First-principles data

| formula | space group | method | W 5d orbital occupancy per atom | DOS-weighted average of E − E_F over occupied W 5d states [eV] | Rh 4d orbital occupancy per atom | DOS-weighted average of E − E_F over occupied Rh 4d states [eV] |
|---|---|---|---|---|---|---|
| Rh₈W | I4/mmm | r²SCAN | 4.7 | -3.52 | 8.2 | -3.02 |